DFT results

At the HSE level, UCuSb$_2$ (uranium copper antimonide) [No. 129] shows a net moment of 0.60 μB per atom.

According to r2SCAN+rVV10, Ni3AgCu4 [Pmm2] has a net moment of 0.12 μB per atom.

At the r²SCAN level, the (101) surface of U2SbN2 [I4/mmm] (10.9 Å film) shows a net moment of 0.61 μB per atom.

According to GGA-PBEsol, a (100) slab of intermetallic MnFe$_3$Co [No. 44] (6.0 Å slab) (remark: doubtful) has a net moment of 1.57 μB per atom.

According to GGA-PBEsol, a (111)-cut slab of Ti$_6$In$_2$N (titanium indium nitride) (about 10 Å thick, orientation given in the ordered crystal's axes, with iron in place of the outermost indium) has a net moment of 0.23 μB per atom.

At the GGA-PBEsol level, the (010) surface of Ni3Cu [C2/m] (4.9 Å film) shows a net moment of 0.44 μB per atom.

According to BEEF-vdW, a (001) slab of Pt$_6$Ni$_5$P (platinum nickel phosphide) [No. 71] (11.5 Å slab) has a net moment of 0.37 μB per atom.

According to HSE12, the (10-10) surface of CmCl3 [P63/m] (19.1 Å film) has a net moment of 1.75 μB per atom.

According to r²SCAN, MnScBiFeO$_6$ [No. 146] has a net moment of 0.70 μB per atom.

According to r²SCAN, the (001) surface of β-FeB [Pnma] (7.9 Å film) has a net moment of 1.04 μB per atom.

At the GGA-PBEsol level, a (110) slab of intermetallic TaRhCoZn [No. 216] (4.2 Å slab) shows a net moment of 0.00 μB per atom.

At the DFT-LDA level, intermetallic Co$_3$Ag$_3$Cu [No. 160] shows a net moment of 0.69 μB per atom.

At the HSEsol level, a (110) slab of intermetallic MnFe$_3$CoNi [No. 99] (5.2 Å slab) shows a net moment of 2.59 μB per atom.

According to DFT-LDA, PbMn$_2$Br$_6$ (lead manganese bromide) [No. 12] has a net moment of 1.11 μB per atom.

At the MS-PBEl level, a (100) slab of intermetallic IrCo$_2$Pt [No. 129] (7.4 Å slab) shows a net moment of 1.14 μB per atom.

At the HSE level, a (010) slab of Sc$_2$V$_2$O$_7$ (scandium vanadium oxide) [No. 12] (13.3 Å slab) shows a net moment of 0.18 μB per atom.

According to r²SCAN, a (110) slab of Mn$_2$GaGe (manganese gallium germanide) [No. 107] (3.8 Å slab) has a net moment of 1.88 μB per atom.

According to GGA-PBEsol, Zr$_2$Fe$_8$Si$_3$Ge [No. 38] has a net moment of 0.46 μB per atom.

At the r²SCAN level, K$_3$NiO$_2$ (potassium nickel oxide) [No. 136] shows a net moment of 0.17 μB per atom.

At the PBEsol+SOC level, the (001) surface of NiAu8 [I4/mmm] (4.0 Å film) shows a net moment of 0.06 μB per atom.

According to HSE, intermetallic Co$_6$Fe$_3$Al$_2$In [No. 71] has a net moment of 1.47 μB per atom.

At the GGA-PBEsol level, the (010) surface of Fe4Co4PtNi [Amm2] (7.2 Å film) shows a net moment of 1.88 μB per atom.

At the vdW-DF2 level, the (110) surface of rutile VO2 [P42/mnm] (6.4 Å film) shows a net moment of 0.33 μB per atom.

At the GGA-PBEsol level, a (100) slab of TlFeS$_2$ (thallium iron sulfide) [No. 12] (5.0 Å slab) shows a net moment of 0.17 μB per atom.

According to GGA-PBEsol, a (100) slab of La$_2$Mn$_2$O$_3$Se$_2$ [No. 139] (4.0 Å slab) (remark: not the ground state) has a net moment of 1.11 μB per atom.

According to HSE12s, the (110) surface of MnAl [Pm-3m] (10.3 Å film) has a net moment of 1.96 μB per atom.

At the r²SCAN level, Ca3CuN2S [P4/mmm] shows a net moment of 0.14 μB per atom.

At the HISS level, a (001)-cut slab of ErTiGe (erbium titanium germanide) (~8 Å thick, outermost Er replaced by La) shows a net moment of 0.28 μB per atom.

According to GGA-PBEsol, a (100) slab of intermetallic NbFeNi$_2$ [No. 139] (3.6 Å slab) has a net moment of 0.39 μB per atom.

At the HSE level, a (110) film of HfZr2Ag (about 9 Å thick, with Ti for the outermost Zr) shows a net moment of 0.39 μB per atom.

At the DFT-LDA level, a (101) slab of Co$_3$Si (cobalt silicide) [No. 140] (4.0 Å slab) shows a net moment of 0.93 μB per atom.

According to r²SCAN, the (100) surface of GdCuGa3 [I4mm] (6.1 Å film) has a net moment of 1.45 μB per atom.